Computed values

## Pu2C3-type Y2C3(110)/cubic antiperovskite Ca3PN(110) stack
r2SCAN+rVV10 results
shortest interfacial contact distance: 2.22 Å
interface dipole (ID): 1.02 eV